DFT results

1. the reaction CNH* → NH* + C* on Ni/Si-terminated NiSi(111): harmonic transition-state theory on RPBE//rev-vdW-DF2 (remark: the surface itself rearranges) log10 of the backward rate constant in site⁻¹ s⁻¹ at 300 °C and unit coverages -3.1
2. Br-transfer step from adsorbed ZnBr$_{2}$ to the Mo(110) surface, ZnBr$_{2}$* → ZnBr* + Br*: harmonic transition-state theory on RPBE//rev-vdW-DF2 (remark: no saddle, as the path falls straight to the products; a reactant or product has no intact minimum) log10 of the backward rate constant in site⁻¹ s⁻¹ at 300 °C and unit coverages 8.8
3. splitting of molecularly adsorbed B2 into 2 B adatoms on the Si-terminated (112) facet of tetragonal-phase WSi$_{2}$: harmonic transition-state theory on RPBE//rev-vdW-DF2 (remark: an adsorbed atom has sunk below the surface; the surface itself rearranges; the barrier may be too low, as DFT didn't follow the whole path) log10 of the backward rate constant in site⁻¹ s⁻¹ at 300 °C and unit coverages 2.0
4. reaction Nb(cyclo[CCHCHCHCH])(Cp)* → Nb(Cp)* + cyclo[CCHCHCHCH]* on Si-terminated NbSi2(10-12): harmonic transition-state theory on RPBE//rev-vdW-DF2 (remark: the surface itself rearranges; the barrier may be far too high, as the path may not begin at the reactant's lowest pose) log10 of the backward rate constant in site⁻¹ s⁻¹ at 300 °C and unit coverages 1.0
5. reaction Co(iPr-amd)2* → Co(iPr-amd)* + iPr-amd* on Co/Si-terminated CoSi(100), iPr-amd: N,N'-diisopropylacetamidinate: harmonic transition-state theory on RPBE//rev-vdW-DF2 (remark: may be bound too weakly, as this method favours another spin; the barrier may be far too high, as the path may not begin at the reactant's lowest pose; only an estimate, as no saddle converged) log10 of the backward rate constant in site⁻¹ s⁻¹ at 300 °C and unit coverages -11.8, reactive sticking coefficient at 300 °C (log10) -19.2
6. the reaction SiBr4* → SiBr3* + Br* on W(110): harmonic transition-state theory on optB88-vdW//rev-vdW-DF2 (remark: the same calculation in rev-vdW-DF2 missed its lab check on barriers; it probably has a faster way to split; no saddle, as the path falls straight to the products; a reactant or product has no intact minimum; further bonds break past the saddle) log10 of the backward rate constant in site⁻¹ s⁻¹ at 300 °C and unit coverages 7.8
7. reaction Sc(Me-amd)Cp2* → Sc(CH3NC(CH3)NCH2)Cp2* + H* on Al/Sc-terminated Al3Sc(111), Me-amd: N,N'-dimethylacetamidinate: harmonic transition-state theory on RPBE//rev-vdW-DF2 log10 of the backward rate constant in site⁻¹ s⁻¹ at 300 °C and unit coverages 4.5, reactive sticking coefficient at 300 °C (log10) -17.8
8. the reaction MoH2Cp2* → MoHCp2* + H* on Si-terminated hexagonal MoSi2(10-11): harmonic transition-state theory on r2SCAN+rVV10//rev-vdW-DF2 (remark: the same calculation in rev-vdW-DF2 missed its lab check on barriers; the surface itself rearranges) log10 of the backward rate constant in site⁻¹ s⁻¹ at 300 °C and unit coverages 0.1
9. H-transfer step from adsorbed SiH$_{2}$(CH$_{3}$)$_{2}$ to the Ru(0001) surface, SiH$_{2}$(CH$_{3}$)$_{2}$* → SiH(CH$_{3}$)$_{2}$* + H*: harmonic transition-state theory on optB88-vdW//rev-vdW-DF2 (remark: the same calculation in rev-vdW-DF2 missed its lab check on barriers; it probably has a faster way to split; no saddle was found on the path; a reactant or product has no intact minimum) log10 of the backward rate constant in site⁻¹ s⁻¹ at 300 °C and unit coverages 12.7
10. Al(CH$_{3}$)$_{2}$I dissociation into Al(CH$_{3}$)I and CH$_{3}$ on the Al-terminated (110) surface of γ-TiAl: harmonic transition-state theory on RPBE//rev-vdW-DF2 (remark: a reactant or product has no intact minimum) log10 of the backward rate constant in site⁻¹ s⁻¹ at 300 °C and unit coverages 10.2
11. reaction Mo((CH3)3CN)* → Mo* + (CH3)3CN* on Mo/N-terminated β-Mo2N(001): harmonic transition-state theory on optB88-vdW//rev-vdW-DF2 (remark: the same calculation in rev-vdW-DF2 missed its lab check on barriers; the barrier may be too low, as DFT didn't follow the whole path) log10 of the backward rate constant in site⁻¹ s⁻¹ at 300 °C and unit coverages 6.9
12. H-transfer step from adsorbed SiHCl$_{3}$ to the Rh(211) surface, SiHCl$_{3}$* → SiCl$_{3}$* + H*: harmonic transition-state theory on RPBE//rev-vdW-DF2 (remark: it probably has a faster way to split; further bonds break past the saddle) log10 of the backward rate constant in site⁻¹ s⁻¹ at 300 °C and unit coverages -0.4, reactive sticking coefficient at 300 °C (log10) -6.7
13. SiCl$_{3}$OC(CH$_{3}$)(CHC(CH$_{3}$)(O))* → SiCl$_{2}$OC(CH$_{3}$)(CHC(CH$_{3}$)(O))* + Cl* on the Si-terminated PtSi(011) surface (b < a < c): harmonic transition-state theory on optB88-vdW//rev-vdW-DF2 (remark: the same calculation in rev-vdW-DF2 missed its lab check on barriers) log10 of the backward rate constant in site⁻¹ s⁻¹ at 300 °C and unit coverages -5.9, reactive sticking coefficient at 300 °C (log10) 0.0
14. the reaction Si2H6* → 2 SiH3* on Ir(111) precovered with 7.8 Si per nm², 1.03 nm² cell: harmonic transition-state theory on RPBE//rev-vdW-DF2 log10 of the backward rate constant in site⁻¹ s⁻¹ at 300 °C and unit coverages -7.0, reactive sticking coefficient at 300 °C (log10) -13.8
15. the reaction COH* → OH* + C* on Al-terminated Al3Ta(110): harmonic transition-state theory on optB88-vdW//rev-vdW-DF2 (remark: the same calculation in rev-vdW-DF2 missed its lab check on barriers; a lower minimum than the products' lies just after the saddle) log10 of the backward rate constant in site⁻¹ s⁻¹ at 300 °C and unit coverages -2.1
16. the reaction H2O* + I* → HI* + OH* on Si-terminated TaSi2(10-12): harmonic transition-state theory on rev-vdW-DF2 (remark: this method missed its lab check on barriers) log10 of the backward rate constant in site⁻¹ s⁻¹ at 300 °C and unit coverages 10.6
17. the reaction TiI* → Ti* + I* on Si/Ti-terminated Ti5Si3(0001): harmonic transition-state theory on optB88-vdW//rev-vdW-DF2 (remark: the same calculation in rev-vdW-DF2 missed its lab check on barriers; the program warned about an electronic state; the saddle has no imaginary mode on a rigid slab) log10 of the backward rate constant in site⁻¹ s⁻¹ at 300 °C and unit coverages 8.5
18. the reaction SiClN(CH3)2* → N(CH3)2* + SiCl* on Si/Ti-terminated C54-TiSi2(131) (axes a < b < c): harmonic transition-state theory on optB88-vdW//rev-vdW-DF2 (remark: the same calculation in rev-vdW-DF2 missed its lab check on barriers; only an estimate, as no saddle converged; a reactant or product has no intact minimum) log10 of the backward rate constant in site⁻¹ s⁻¹ at 300 °C and unit coverages 10.0
19. SiCl$_{2}$F$_{2}$* → SiCl$_{2}$F* + F* on the Si-terminated NiSi$_{2}$(111) surface: harmonic transition-state theory on RPBE//rev-vdW-DF2 (remark: DFT didn't follow the whole path) log10 of the backward rate constant in site⁻¹ s⁻¹ at 300 °C and unit coverages -3.1, reactive sticking coefficient at 300 °C (log10) -16.5
20. dissociation of Al(acac)Cl$_{2}$* into Al(acac)Cl* and Cl* on Al/Ir-terminated IrAl(110), acac: acetylacetonate: harmonic transition-state theory on RPBE//rev-vdW-DF2 log10 of the backward rate constant in site⁻¹ s⁻¹ at 300 °C and unit coverages 6.0, reactive sticking coefficient at 300 °C (log10) -16.2
21. N(CH$_{3}$)$_{2}$* + N$_{2}$H$_{4}$* → HN(CH$_{3}$)$_{2}$* + NH$_{2}$NH* step on the (100) surface of HfN with mixed Hf/N termination: harmonic transition-state theory on optB88-vdW//rev-vdW-DF2 (remark: the same calculation in rev-vdW-DF2 missed its lab check on barriers; the program warned about an electronic state; a lower minimum than the products' lies just after the saddle) log10 of the backward rate constant in site⁻¹ s⁻¹ at 300 °C and unit coverages 11.3
22. reaction Ti(N(CH3)2)Cl2* → Ti(N(CH3)2)Cl* + Cl* on Al-terminated Al3Ti(110): harmonic transition-state theory on r2SCAN+rVV10//rev-vdW-DF2 (remark: the same calculation in rev-vdW-DF2 missed its lab check on barriers; may include the slab's own magnetism; the program warned about an electronic state) log10 of the backward rate constant in site⁻¹ s⁻¹ at 300 °C and unit coverages 11.5
23. the reaction RuF4* → RuF3* + F* on Al-terminated RuAl(100) precovered with 7.4 C per nm², 1.07 nm² cell: harmonic transition-state theory on r2SCAN+rVV10//rev-vdW-DF2 (remark: the same calculation in rev-vdW-DF2 missed its lab check on clean surfaces' barriers; the surface itself rearranges; the layer rearranges into a lower form than its reference; the layer has a lower arrangement that the search missed; the search may have missed a lower arrangement of the layer; may be too fast, as any rise to the separated fragments isn't counted; further bonds break past the saddle) log10 of the backward rate constant in site⁻¹ s⁻¹ at 300 °C and unit coverages 8.4
24. reaction HCl* + O* → OH* + Cl* on Al-terminated θ-CuAl2(001) precovered with 13.7 O per nm², 1.46 nm² surface supercell: harmonic transition-state theory on r2SCAN+rVV10//rev-vdW-DF2 (remark: the same calculation in rev-vdW-DF2 missed its lab check on clean surfaces' barriers; the surface itself rearranges; the layer rearranges into a lower form than its reference; the layer has a lower arrangement that the search missed; the layer rearranges into a higher form than its reference, and a lower one may exist; may include a further rebuilding of the surface; the path may rise further; only an estimate, as no saddle converged; may be too fast, as any rise to the separated fragments isn't counted) log10 of the backward rate constant in site⁻¹ s⁻¹ at 300 °C and unit coverages -7.0